LAK on r2SCAN geometries predicts that an O atom (neighbours Ga at 1.85 Å (which has 4 O), In at 2.21 Å (5 O), In at 2.28 Å (5 O), Zn at 2.40 Å (5 O); 3.46 Å from the defect) at an O vacancy holding two H (charge +1; as one H on metal and a hydroxyl; the missing O was bonded to 1 In and 2 Ga; nearest metals Ga at 2.0 Å, Ga at 2.2 Å, In at 2.3 Å, Zn at 2.9 Å and Zn at 3.0 Å) in amorphous InGaZnO4 (remark: not checked against measurements; a learned potential made the glass; it may ionize in a larger cell; this form is never the stable one in HSE06) has an isotropic component of the ¹⁷O hyperfine tensor of -74.5 MHz, a principal ¹⁷O HFCC (smallest in magnitude) of -68.6 MHz, a ¹⁷O hyperfine principal value (intermediate in magnitude) of -68.9 MHz and a largest-magnitude ¹⁷O A-tensor principal component of -85.9 MHz.